Simulation summary

We ran rVV10 on Mg₃Zr₄Al (P4/mmm, #123) and found that its ΔEf is -0.03 eV/atom.
When MgInSnP (P4mm, #99) is calculated with DFT (r2SCAN), the ΔEf is -0.13 eV/atom.
When Ta₄ReTe₁₀ (Cm, #8) is calculated with rVV10, the ΔEf is -0.19 eV/atom.
When Mg3Hg2SeTe4 (R3m) is calculated with hybrid DFT (HSE06), the ΔEf is -0.77 eV/atom.
We ran DFT (PBEsol) on Pt₈AgAu (P2/m, #10) and found that its ΔEf is 0.01 eV/atom.
We ran MACE-MPA-0+D3(BJ) (machine-learned potential) on Mg₂AgAlSe₄ (I4̄2m, #121) and found that its ΔEf is -0.92 eV/atom.
When Tl₂TeCl₄I₂ (I4/m, #87) is calculated with vdW-DF3-opt1, the ΔEf is -0.88 eV/atom.
When ScLaRu₂O₆ (C2/m, #12) is calculated with rSCAN (remark: doubtful: it includes the strain energy of another functional's geometry), the ΔEf is -2.06 eV/atom.